Simulation summary

## splitting of surface-bound MoO$_2$(NH$_2$)Cl$_2$ into surface-bound MoO$_2$(NH)Cl$_2$ and one hydrogen adatom on the (001) face of beta-Mo$_2$N terminated by molybdenum and nitrogen
rev-vdW-DF2 results
stretched N-H bond length in the TS geometry (bond breaking): 1.40 Å
TS imaginary mode frequency with a frozen slab (absolute value): 1313 1/cm
Bader charge on the adsorbate in the transition state (net): -1.79 e
zero-point energy correction to the forward activation energy: -0.21 eV

## surface reaction HN(CH$_3$)$_2$_ads → N(CH$_3$)$_2$_ads + H_ads on NiAl(110), Al/Ni termination
rev-vdW-DF2 results
stretched N-H bond length in the TS geometry (bond breaking): 1.71 Å
TS imaginary mode frequency with a frozen slab (absolute value): 365 1/cm
Bader charge on the adsorbate in the transition state (net): -0.63 e
zero-point energy correction to the forward activation energy: -0.26 eV

## decomposition of adsorbed Ta(NH)Br$_4$ to adsorbed TaNBr$_4$ and adsorbed H on the nitrogen-terminated (10-11) face of ε-TaN
rev-vdW-DF2 results
stretched N-H bond length in the TS geometry (bond breaking): 1.34 Å
TS imaginary mode frequency with a frozen slab (absolute value): 1592 1/cm
Bader charge on the adsorbate in the transition state (net): -1.18 e
zero-point energy correction to the forward activation energy: -0.14 eV

## CH$_3$NH$_2$* -> CH$_3$NH* + H* on IrSi(011) with Si termination, in the b < a < c setting
rev-vdW-DF2 results
stretched N-H bond length in the TS geometry (bond breaking): 1.45 Å
TS imaginary mode frequency with a frozen slab (absolute value): 1143 1/cm
Bader charge on the adsorbate in the transition state (net): -0.34 e
zero-point energy correction to the forward activation energy: -0.22 eV

## H loss from NH$_2$* to give NH* and H* on Si-terminated C49-TiSi$_2$(021) (a axis shortest, b axis longest)
rev-vdW-DF2 results
stretched N-H bond length in the TS geometry (bond breaking): 1.37 Å
TS imaginary mode frequency with a frozen slab (absolute value): 1238 1/cm
Bader charge on the adsorbate in the transition state (net): -1.11 e
zero-point energy correction to the forward activation energy: -0.18 eV

## the reaction Ti(NH3)Cl4* → Ti(NH2)Cl4* + H* on N/Ti-terminated TiN(100)
rev-vdW-DF2 results
remark: a much lower path may exist
stretched N-H bond length in the TS geometry (bond breaking): 1.40 Å
TS imaginary mode frequency with a frozen slab (absolute value): 1422 1/cm
Bader charge on the adsorbate in the transition state (net): -0.78 e
zero-point energy correction to the forward activation energy: -0.15 eV

## H loss from adsorbed NH$_3$ to give NH$_2$* and H* on Rh(111) after preadsorption of 1.3 C5H5 per nm², slab cell with a surface area of 1.57 nm²
rev-vdW-DF2 results
stretched N-H bond length in the TS geometry (bond breaking): 1.66 Å
TS imaginary mode frequency with a frozen slab (absolute value): 902 1/cm
Bader charge on the adsorbate in the transition state (net): -0.20 e
zero-point energy correction to the forward activation energy: -0.27 eV

## elementary step HN(CH$_3$)$_2$* + * → N(CH$_3$)$_2$* + H* on θ-CuAl$_2$(001) with Al termination
rev-vdW-DF2 results
stretched N-H bond length in the TS geometry (bond breaking): 1.59 Å
TS imaginary mode frequency with a frozen slab (absolute value): 1089 1/cm
Bader charge on the adsorbate in the transition state (net): -1.19 e
zero-point energy correction to the forward activation energy: -0.25 eV

## the reaction NH3* → NH2* + H* on Mo(111)
rev-vdW-DF2 results
stretched N-H bond length in the TS geometry (bond breaking): 1.39 Å
TS imaginary mode frequency with a frozen slab (absolute value): 1304 1/cm
Bader charge on the adsorbate in the transition state (net): -0.38 e
zero-point energy correction to the forward activation energy: -0.18 eV

## acac* + NH$_3$* → Hacac* + NH$_2$* on Ru(0001), Hacac: acetylacetone (enol), acac: acetylacetonate
rev-vdW-DF2 results
stretched N-H bond length in the TS geometry (bond breaking): 1.87 Å
oxygen-hydrogen distance in the activated complex (bond being formed): 1.01 Å
TS imaginary mode frequency with a frozen slab (absolute value): 195 1/cm
Bader charge on the adsorbate in the transition state (net): -1.07 e
zero-point energy correction to the forward activation energy: -0.08 eV

## the reaction NH2* → NH* + H* on Si-terminated Mo3Si(110)
rev-vdW-DF2 results
stretched N-H bond length in the TS geometry (bond breaking): 1.42 Å
TS imaginary mode frequency with a frozen slab (absolute value): 1172 1/cm
Bader charge on the adsorbate in the transition state (net): -1.03 e
zero-point energy correction to the forward activation energy: -0.18 eV

## elementary step CH$_2$NH$_2$* + * → CH$_2$NH* + H* on Co(0001)
rev-vdW-DF2 results
stretched N-H bond length in the TS geometry (bond breaking): 1.47 Å
TS imaginary mode frequency with a frozen slab (absolute value): 1189 1/cm
Bader charge on the adsorbate in the transition state (net): -0.37 e
zero-point energy correction to the forward activation energy: -0.23 eV

## the reaction NH3* + F* → NH2* + HF* on Ni/Si-terminated NiSi(111)
rev-vdW-DF2 results
stretched N-H bond length in the TS geometry (bond breaking): 1.46 Å
hydrogen-fluorine distance in the activated complex (bond being formed): 1.06 Å
TS imaginary mode frequency with a frozen slab (absolute value): 106 1/cm
Bader charge on the adsorbate in the transition state (net): -0.79 e
zero-point energy correction to the forward activation energy: -0.10 eV

## dissociation of adsorbed NH$_3$ into adsorbed NH$_2$ and an adsorbed H atom on Al-terminated γ-TiAl(110)
rev-vdW-DF2 results
stretched N-H bond length in the TS geometry (bond breaking): 1.46 Å
TS imaginary mode frequency with a frozen slab (absolute value): 1342 1/cm
Bader charge on the adsorbate in the transition state (net): -0.89 e
zero-point energy correction to the forward activation energy: -0.22 eV

## surface reaction Hf(NH$_2$)Cl_ads → Hf(NH)Cl_ads + H_ads on HfN(100), Hf/N termination
rev-vdW-DF2 results
remark: the program warned about an electronic state; the barrier may be too low, as DFT didn't follow the whole path
stretched N-H bond length in the TS geometry (bond breaking): 1.41 Å
TS imaginary mode frequency with a frozen slab (absolute value): 1316 1/cm
Bader charge on the adsorbate in the transition state (net): -0.43 e
zero-point energy correction to the forward activation energy: -0.16 eV

## the reaction NH2* → NH* + H* on Co/Si-terminated CoSi2(110)
rev-vdW-DF2 results
stretched N-H bond length in the TS geometry (bond breaking): 1.45 Å
TS imaginary mode frequency with a frozen slab (absolute value): 1444 1/cm
Bader charge on the adsorbate in the transition state (net): -1.17 e
zero-point energy correction to the forward activation energy: -0.20 eV